DFT results

CuAl2 (I4/mcm), freestanding 4.8-nm-thick (110)-oriented thin film, [001] transport at 300 K, 45-atomic-layer slab with two Al-terminated surfaces, each cleaved 1.35 Å above the underlying Al layer; PBEsol on rescaled r²SCAN geometries (remark: not checked against measurements); ballistic conductance per unit width at E − EF = -0.2 eV 54.0 G₀/nm; ballistic conductance per unit width at E − EF = -0.1 eV 55.3 G₀/nm; ballistic conductance per unit width at E − EF = +0.1 eV 55.5 G₀/nm; ballistic conductance per unit width at E − EF = +0.2 eV 54.2 G₀/nm
IrO2 (P42/mnm), N trapped at a vacancy of O, N next to 3 Ir and 1 O, including the vacancy's formation, N taken from N2 gas, removed O referred to the pure element; PBEsol on rescaled r²SCAN geometries (remark: not checked against measurements); E_sol (no ZPE) 1.72 eV; energy of solution corrected for zero-point vibrations using r2SCAN frequencies 1.77 eV
amorphous indium gallium oxide with an atomic In:Ga ratio of 3:1, O atom (bonded to 3 In; 3.97 Å from the defect) at an O vacancy holding one H (charge -1; as H on metal; the missing O was bonded to 3 In and 1 Ga; nearest metals In at 1.9 Å, In at 2.0 Å, Ga at 2.1 Å, In at 2.7 Å and Ga at 3.7 Å); r2SCAN (remark: such values missed their lab check; a learned potential made the glass; it may ionize in a larger cell; metals trap two of the electrons, and in HSE06 such forms are almost never as stable as charge +1); nuclear quadrupole coupling constant C_Q of ¹⁷O 4.77 MHz; EFG asymmetry parameter η 0.17
bare GaN(10-10), ordered monolayer of the phosphonic acid C7H9O3P (R-PO(OH)2 → RPO3H* + H*, R = benzyl, H* on a surface anion), 3.04 molecules per nm², 1 per cell; optB88-vdW on rev-vdW-DF2 geometries (remark: this kind of calculation missed its lab check; such changes were mostly too negative; protons moved, so the layer isn't quite the equation's product); Φ_coated − Φ_uncoated (step in E_vac at zero band bending) 0.69 eV
clean AlN(10-10), F atom (in C4F3; bonded to C; F-C 1.34 Å; one of 2 alike) of reacted hexafluorobutadiene (split into 3 × F (on Al) and C4F3 (on Al and N)), surface coverage 1.08 nm⁻²; HSE06 ΔSCF on r²SCAN+rVV10 geometries (remark: its lab check passed, but had no case like this; other products may be lower); BE(F 1s) relative to E_vac of the surface prior to adsorption (single-line experimental calibration) 690.88 eV
amorphous indium gallium oxide with an atomic In:Ga ratio of 1:5, O atom (bonded to 3 Ga; 2.73 Å from the defect) at an O vacancy (charge 0; the missing O was bonded to 3 Ga; nearest metals Ga at 1.5 Å, Ga at 1.5 Å, Ga at 3.4 Å, Ga at 3.7 Å and Ga at 3.7 Å); HSE06 on r²SCAN geometries (remark: such values missed their lab check; a learned potential made the glass; includes a lasting rearrangement of the glass); nuclear quadrupole coupling constant C_Q of ¹⁷O 6.17 MHz
CaF2 (Fm-3m), O(F), overall spin moment 0 μB when the defect charge is +1, 1 μB when it is 0; HISS (remark: a lower electronic state was found; such values missed their lab check); relaxation energy in charge state +1, from the equilibrium geometry of charge state 0 3.74 eV; relaxation energy in charge state 0, from the equilibrium geometry of charge state +1 6.23 eV
NiCl2 on Ni-terminated δ-Ni2Si(100) (b < a < c setting) with 5.7 I nm⁻² preadsorbed, surface cell area 1.05 nm²; rev-vdW-DF2 (remark: it may split as it lands); net Bader charge of the adsorbate -0.77 e; adsorbate-induced work function change -0.02 eV; top harmonic vibrational frequency of the adsorbed species 256 cm-1